Calculated properties

When the (110) surface of Fe3AlSi2 (space group P4/mmm) (7.8 Å film) is calculated with r²SCAN, the workfunction is 4.82 eV.

When rhombohedral V₆Mo(112̄0) surface (space group R3̄) (11.1 Å thick film) is calculated with GGA-PBEsol, the workfunction is 4.20 eV.

When orthorhombic YB₂C(100) surface (space group Pbam) (6.7 Å thick film) is calculated with r2SCAN+D3(BJ), the workfunction is 3.05 eV.

We ran GGA-PBEsol on trigonal SrMgCu₂Zn₂(112̄0) surface (space group P3̄m1) (4.3 Å thick film) and found that its workfunction is 3.67 eV.

We ran GGA-PBEsol on orthorhombic Ba₄SbS₂(110) surface (space group Cmcm) (8.9 Å thick film) and found that its workfunction is 1.91 eV.

When a slab model of the (001) surface of Sr₃AgIn (~11 Å thick ({110} of the parent tetragonal lattice)) is calculated with GGA-PBEsol, the workfunction is 2.92 eV.

When orthorhombic Fe₄PdNi₅(110) surface (space group Pmmm) (4.1 Å thick film) is calculated with HSE03, the workfunction is 4.58 eV.

When rhombohedral Y₄PdZn₂Al(101̄0) surface (space group R3̄m) (7.2 Å thick film) is calculated with r2SCAN+SOC, the workfunction is 3.24 eV.

When tetragonal TaNb₄CN₄(110) surface (space group I4mm) (8.8 Å thick film) is calculated with HSEsol, the workfunction is 3.14 eV.

When tetragonal Zr₂MoGe₂(100) surface (space group P4/mbm) (10.2 Å thick film) is calculated with r²SCAN, the workfunction is 3.96 eV.

We ran GGA-PBEsol on tetragonal YTi₂Ru₃(110) surface (space group P4/mmm) (6.6 Å thick film) and found that its workfunction is 4.19 eV.

We ran GGA-PBEsol on tetragonal Ti₅Co₄Cu(110) surface (space group P4/mmm) (8.3 Å thick film) and found that its workfunction is 4.06 eV.

When a two-dimensional (2D) nanosheet of monoclinic NbMoSe₂Te₂ (space group Cm) (2L) is calculated with r2SCAN+rVV10 (remark: doubtful), the workfunction is 5.11 eV.

We ran DFT-LDA on the (101) surface of Y5Sc4In4 (space group I4/m) (8.8 Å film) and found that its workfunction is 3.49 eV.

We ran WC on rhombohedral Ca₂NiCu(112̄0) surface (space group R3m) (8.1 Å thick film) and found that its workfunction is 2.45 eV.

We ran HSE on trigonal Sc₂CuGa₃(112̄0) surface (space group P3m1) (8.4 Å thick film) and found that its workfunction is 4.24 eV.